Crystal & Case & Theory & Remark & Gibbs energy barrier at 25 °C (largest rise from the reactants or any minimum reached first) [kJ/mol] \\
\hline
wet-etch step in which aqueous F⁻ breaks the Si-O bond of the SiO$_2$ cluster model SiF$_3$-OSiH$_3$ & 3 further explicit waters, etchant at 1 mol/L, an alternative to the lowest path found, associative path & LC-ωPBE-D3(BJ)/SMD//B3LYP-D4 & this method missed its lab check; rough, as a constrained structure stands in for a saddle & 51.8 \\